Computed values

Q: What does r²SCAN give for BaRh₂SnSb in P4/nmm?
A: The electrons per atom (filled shells, Sn 5p) is 2.7, the band centre from the Fermi level (filled shells, Sn 5p) is -2.91 eV, the electrons per atom (filled shells, Sb 5s) is 1.6, the band centre from the Fermi level (filled shells, Sb 5s) is -9.97 eV, the electrons per atom (filled shells, Sb 5p) is 3.6 and the band centre from the Fermi level (filled shells, Sb 5p) is -3.57 eV.

Task: estimate the r²SCAN result for w-boron nitride in P6₃mc.
Answer: electrons per atom (filled shells, B 2p) 1.3, band centre from the valence band top (filled shells, B 2p) -5.18 eV, electrons per atom (filled shells, N 2p) 4.1 and band centre from the valence band top (filled shells, N 2p) -5.10 eV

Q: What does r2SCAN+rVV10 give for TlGeF₃ in P2₁/m?
A: The electrons per atom (filled shells, Ge 4p) is 1.1, the band centre from the valence band top (filled shells, Ge 4p) is -3.68 eV, the electrons per atom (filled shells, F 2p) is 5.6 and the band centre from the valence band top (filled shells, F 2p) is -4.34 eV.

Q: What does r²SCAN give for Mg₃Pd₂Zn₂Ga₄ in P3̄m1?
A: The electrons per atom (filled shells, Ga 4p) is 2.9 and the band centre from the Fermi level (filled shells, Ga 4p) is -2.96 eV.

Task: estimate the r²SCAN result for L21 Pd₂TiIn.
Answer: electrons per atom (filled shells, Pd 4d) 9.3, band centre from the Fermi level (filled shells, Pd 4d) -3.59 eV, electrons per atom (filled shells, Ti 3d) 2.7, band centre from the Fermi level (filled shells, Ti 3d) -2.12 eV, electrons per atom (filled shells, In 5s) 1.1 and band centre from the Fermi level (filled shells, In 5s) -6.56 eV

Q: What does r²SCAN give for Ti3Co2Pd2As4 in Pm?
A: The electrons per atom (filled shells, As 4s) is 1.6, the band centre from the Fermi level (filled shells, As 4s) is -12.14 eV, the electrons per atom (filled shells, As 4p) is 3.8 and the band centre from the Fermi level (filled shells, As 4p) is -4.29 eV.

Task: estimate the r²SCAN result for SrCa₄Pt₂ in P2₁/m.
Answer: electrons per atom (filled shells, Pt 5d) 9.5 and band centre from the Fermi level (filled shells, Pt 5d) -3.01 eV

Q: What does r²SCAN give for FePd6Al in Cmmm?
A: The electrons per atom (filled shells, Fe 3d) is 6.3, the band centre from the Fermi level (filled shells, Fe 3d) is -4.02 eV, the electrons per atom (filled shells, Pd 4d) is 9.3, the band centre from the Fermi level (filled shells, Pd 4d) is -2.83 eV, the electrons per atom (filled shells, Al 3p) is 2.0 and the band centre from the Fermi level (filled shells, Al 3p) is -3.85 eV.

Task: estimate the r²SCAN result for Cr2TiTe4 in Cm.
Answer: electrons per atom (filled shells, Te 5p) 4.5 and band centre from the Fermi level (filled shells, Te 5p) -3.29 eV

Q: What does r²SCAN give for LaRh₄In₆ in I4̄2m?
A: The electrons per atom (filled shells, In 5s) is 1.2, the band centre from the Fermi level (filled shells, In 5s) is -5.35 eV, the electrons per atom (filled shells, In 5p) is 1.8 and the band centre from the Fermi level (filled shells, In 5p) is -2.72 eV.

Q: What does r2SCAN+rVV10 give for PbHgO in P4/nmm?
A: The electrons per atom (filled shells, O 2p) is 4.9 and the band centre from the Fermi level (filled shells, O 2p) is -3.15 eV.

Q: What does r2SCAN+rVV10 give for RbPbPS₄ in P2₁2₁2₁?
A: The electrons per atom (filled shells, S 3p) is 4.7 and the band centre from the valence band top (filled shells, S 3p) is -2.02 eV.

Task: estimate the r²SCAN result for Y₃Rh₃InSn₂ in Amm2.
Answer: electrons per atom (filled shells, Y 4d) 2.0, band centre from the Fermi level (filled shells, Y 4d) -2.36 eV, electrons per atom (filled shells, Rh 4d) 8.5, band centre from the Fermi level (filled shells, Rh 4d) -2.29 eV, electrons per atom (filled shells, In 5s) 1.1 and band centre from the Fermi level (filled shells, In 5s) -5.92 eV

Task: estimate the r²SCAN result for Ce₃Tl₅ in Cmcm.
Answer: electrons per atom (filled shells, Ce 5d) 2.1, band centre from the Fermi level (filled shells, Ce 5d) -1.84 eV, electrons per atom (filled shells, Ce 4f) 1.2, band centre from the Fermi level (filled shells, Ce 4f) -0.47 eV, electrons per atom (filled shells, Tl 6s) 1.3 and band centre from the Fermi level (filled shells, Tl 6s) -6.38 eV

Q: What does r²SCAN give for MnRhPt₆ in P4/mmm?
A: The electrons per atom (filled shells, Mn 3d) is 5.4, the band centre from the Fermi level (filled shells, Mn 3d) is -3.03 eV, the electrons per atom (filled shells, Rh 4d) is 8.2, the band centre from the Fermi level (filled shells, Rh 4d) is -2.71 eV, the electrons per atom (filled shells, Pt 5d) is 9.0 and the band centre from the Fermi level (filled shells, Pt 5d) is -3.55 eV.

Q: What does r2SCAN+U give for K₄Ac₃PuO₈ in R3̄m?
A: The electrons per atom (filled shells, K 3p) is 5.9, the band centre from the valence band top (filled shells, K 3p) is -14.77 eV, the electrons per atom (filled shells, Ac 6d) is 1.1, the band centre from the valence band top (filled shells, Ac 6d) is -3.58 eV, the electrons per atom (filled shells, Ac 5f) is 0.4 and the band centre from the valence band top (filled shells, Ac 5f) is -3.03 eV.

Q: What does r²SCAN give for BaPb₃Br₄F₄ in P4mm?
A: The electrons per atom (filled shells, Ba 5p) is 6.0, the band centre from the valence band top (filled shells, Ba 5p) is -10.62 eV, the electrons per atom (filled shells, Pb 6s) is 1.9, the band centre from the valence band top (filled shells, Pb 6s) is -5.81 eV, the electrons per atom (filled shells, Pb 6p) is 0.9 and the band centre from the valence band top (filled shells, Pb 6p) is -2.91 eV.

Task: estimate the r²SCAN result for Eu(BH4)2 in Pbcn.
Answer: electrons per atom (filled shells, H 1s) 0.9 and band centre from the valence band top (filled shells, H 1s) -6.47 eV

Q: What does r²SCAN give for KSn₂(PO₄)₃ in R3̄?
A: The electrons per atom (filled shells, P 3p) is 1.1, the band centre from the valence band top (filled shells, P 3p) is -4.82 eV, the electrons per atom (filled shells, O 2p) is 5.1 and the band centre from the valence band top (filled shells, O 2p) is -2.48 eV.

Q: What does r2SCAN+U give for Tutton salt Rb₂Cu(SO₄)₂·6H₂O?
A: The electrons per atom (filled shells, S 3p) is 1.2, the band centre from the valence band top (filled shells, S 3p) is -5.86 eV, the electrons per atom (filled shells, O 2p) is 5.0 and the band centre from the valence band top (filled shells, O 2p) is -3.27 eV.

Q: What does r2SCAN+rVV10 give for BaLaAgS3 in C2/m?
A: The electrons per atom (filled shells, Ag 4d) is 9.9, the band centre from the valence band top (filled shells, Ag 4d) is -3.12 eV, the electrons per atom (filled shells, Ba 5p) is 6.0, the band centre from the valence band top (filled shells, Ba 5p) is -12.21 eV, the electrons per atom (filled shells, La 5d) is 1.8 and the electrons per atom (filled shells, La 4f) is 0.2.

Q: What does r²SCAN give for ordered PdSn₀.₂₅Ge₀.₇₅ in Pm?
A: The electrons per atom (filled shells, Ge 4s) is 1.5, the band centre from the Fermi level (filled shells, Ge 4s) is -8.83 eV, the electrons per atom (filled shells, Ge 4p) is 2.6 and the band centre from the Fermi level (filled shells, Ge 4p) is -3.82 eV.

Q: What does r2SCAN+rVV10 give for V₂OF₈ in P2/c?
A: The electrons per atom (filled shells, V 3d) is 2.7, the band centre from the valence band top (filled shells, V 3d) is -3.57 eV, the electrons per atom (filled shells, O 2p) is 4.6, the band centre from the valence band top (filled shells, O 2p) is -1.54 eV, the electrons per atom (filled shells, F 2p) is 5.4 and the band centre from the valence band top (filled shells, F 2p) is -2.29 eV.

Task: estimate the r²SCAN result for CuGaAl in P4₂/mmc.
Answer: electrons per atom (filled shells, Al 3p) 2.2 and band centre from the Fermi level (filled shells, Al 3p) -3.76 eV